Q: What does ωB97M-V//ωB97X-D3(BJ) give for the gas-phase dissociative electron attachment e⁻ + CMe4 → tBu + CH3⁻ (parent molecule: neopentane) (remark: not checked against measurements)?
A: The thermochemical threshold energy at 0 K is 3.61 eV.

Task: estimate the B2GP-PLYP-D3(BJ)//ωB97X-D3(BJ) result for the gas-phase dissociative ionization e⁻ + SiH2(PMe3) → SiH2⁺ + PMe3 + 2 e⁻ (remark: not checked against measurements).
Answer: thermochemical threshold energy at 0 K 10.60 eV

Q: What does B2GP-PLYP-D3(BJ)//ωB97X-D3(BJ) give for the gas-phase ion-pair formation e⁻ + InMe(OH2) → In(OH2)⁺ + CH3⁻ + e⁻ (remark: not checked against measurements)?
A: The thermochemical threshold energy at 0 K is 7.30 eV.

Q: What does r2SCAN-D4//ωB97X-D3(BJ) give for dissociative electron attachment to gas-phase SiFCl2I yielding Cl⁻ and SiFClI (remark: not checked against measurements)?
A: The thermochemical threshold energy at 0 K is 0.97 eV.

Q: What does CCSD(T)//ωB97X-D3(BJ) give for the gas-phase ion-pair formation e⁻ + ZrCpF → ZrCp⁺ + F⁻ + e⁻ (remark: not checked against measurements)?
A: The thermochemical threshold energy at 0 K is 9.10 eV.

Q: What does CCSD(T)//ωB97X-D3(BJ) give for the gas-phase dissociative electron attachment e⁻ + AlPhCl → AlPh + Cl⁻ (remark: not checked against measurements)?
A: The thermochemical threshold energy at 0 K is 0.03 eV.

Q: What does B2GP-PLYP-D3(BJ)//ωB97X-D3(BJ) give for the gas-phase dissociative ionization e⁻ + ReO3 → ReO2⁺ + O + 2 e⁻ (remark: not checked against measurements; a ground state's spin is unsure)?
A: The thermochemical threshold energy at 0 K is 15.69 eV.

Q: What does B2GP-PLYP-D3(BJ)//ωB97X-D3(BJ) give for ion-pair production in the gas phase (e + MoCl3I → MoCl2I⁺ + Cl⁻ + e) (remark: not checked against measurements)?
A: The thermochemical threshold energy at 0 K is 8.56 eV.